Formula  Space group  System  Method  Result
zinc-blende GaP  F-43m  +3% shear strain between [110] and [001]  GFN1-xTB (tight binding)  ΔE vs. the undeformed cell 3.092 meV atom⁻¹; shear stress component 1.480 GPa
cubic Ba2ZrPbO6 (barium zirconium lead oxide)  Fm-3m  (001)-plane biaxial strain: -1%  PET-OMat-S (machine-learned potential)  ΔE vs. the undeformed cell 2.567 meV atom⁻¹; average in-plane stress (tensile positive) -2.670 GPa
monoclinic Ga3Al3N5P  Cm  (001)-plane biaxial strain: -1.5%  MACE-MPA-0 (machine-learned potential)  ΔE vs. the undeformed cell 4.575 meV atom⁻¹; average in-plane stress (tensile positive) -3.900 GPa
MgCd3Te4  Cm  +2.4% biaxial strain in the (010) plane  PET-OMat-S (machine-learned potential)  ΔE vs. the undeformed cell 6.938 meV atom⁻¹; average in-plane stress (tensile positive) 1.295 GPa
tetragonal Ba2ZrSnO6 (barium zirconium tin oxide)  P4/mmm  (001)-plane biaxial strain: +1.2%  GGA-PBE  ΔE vs. the undeformed cell 3.823 meV atom⁻¹; average in-plane stress (tensile positive) 3.377 GPa
Al3GaS6  R3  +1.5% uniaxial strain along [0001]  WC  ΔE vs. the undeformed cell 1.790 meV atom⁻¹; longitudinal stress in uniaxial tension (+) or compression (−) 2.174 GPa
rhombohedral In4PAsSb2  R3m  under +1.5% shear between [1-100] and [0001]  PET-OMat-S (machine-learned potential)  ΔE vs. the undeformed cell 0.440 meV atom⁻¹; shear stress component 0.283 GPa
monoclinic NbO2 (niobium dioxide)  C2/m  (100)-plane biaxial strain: +1.2%  SevenNet-l3i5 (machine-learned potential)  ΔE vs. the undeformed cell 2.012 meV atom⁻¹; average in-plane stress (tensile positive) 1.973 GPa